DFT results

With r2SCAN+rVV10//rev-vdW-DF2, we obtain for the reaction Cu(hfac)(cod)* → Cu(hfac)* + cod* on Al-terminated θ-CuAl2(001) precovered with 1.6 hfac per nm² (1.83 nm² cell, cod: 1,5-cyclooctadiene, hfac: hexafluoroacetylacetonate) (remark: the same calculation in rev-vdW-DF2 missed its lab check on clean surfaces' barriers; the barrier may be far too high, as the path may not begin at the reactant's lowest pose; the surface itself rearranges; the layer rearranges into a higher form than its reference, and a lower one may exist; it binds differently on the clean surface; further bonds break past the saddle) a coverage-induced shift of the transition-state energy from its clean-surface value, both relative to the gas phase of 1.19 eV.
With optB88-vdW//rev-vdW-DF2, we obtain for Si<sub>2</sub>H<sub>6</sub>* + Br* → SiH<sub>3</sub>SiH<sub>2</sub>* + HBr* on TaSi<sub>2</sub>(10-12) (Si termination, precovered with 7.9 Br per nm²) (slab cell with a surface area of 1.53 nm²) (remark: the same calculation in rev-vdW-DF2 missed its lab check on clean surfaces' barriers; the layer has a lower arrangement that the search missed; the barrier may be too high, as the path starts above the reactants' lowest state; the surface itself rearranges; the layer rearranges into a higher form than its reference, and a lower one may exist; may include a further rebuilding of the surface; the clean surface was searched harder than the layer; it binds differently on the clean surface) a coverage-induced shift of the transition-state energy from its clean-surface value, both relative to the gas phase of 2.73 eV.
Calculations on the decomposition of SiH<sub>3</sub>CH<sub>3</sub>* to SiH<sub>2</sub>CH<sub>3</sub>* + H* over silicon-terminated CoSi<sub>2</sub>(111) with preadsorbed chlorine (9.9 atoms/nm²) (slab cell with a surface area of 1.12 nm²) with rev-vdW-DF2 (remark: this method missed its lab check on clean surfaces' barriers; the layer has a lower arrangement that the search missed; the surface itself rearranges; the layer rearranges into a higher form than its reference, and a lower one may exist; may include a further rebuilding of the surface; it binds differently on the clean surface) yield a coverage-induced shift of the transition-state energy from its clean-surface value, both relative to the gas phase of 1.95 eV.
Calculations on the bond-breaking step CH<sub>3</sub>OH* → CH<sub>3</sub>O* + hydrogen adatom on molybdenum (110) with a preadsorbed (CH<sub>3</sub>)<sub>3</sub>CN density of 2.9 nm⁻² (slab cell with a surface area of 1.75 nm²) with optB88-vdW//rev-vdW-DF2 (remark: the same calculation in rev-vdW-DF2 missed its lab check on clean surfaces' barriers; the clean surface's cell may differ in width) yield a coverage-induced shift of the transition-state energy from its clean-surface value, both relative to the gas phase of 0.28 eV.